First-principles data

| Formula | Symmetry | System | Theory | Remark | Surface energy γ [J/m²] |
|---|---|---|---|---|---|
| Ag3 In1 O8 P2 | C2/m, #12 | (111)-oriented surface | r2SCAN meta-GGA | may be polar | 0.59 |